Q: What does optB86b-vdW give for B2 RhAl (space group Pm-3m)?
A: The near-Fermi-level density of states (DOS, window half-width ≈ 0.4 eV) is 0.340 states/eV per atom.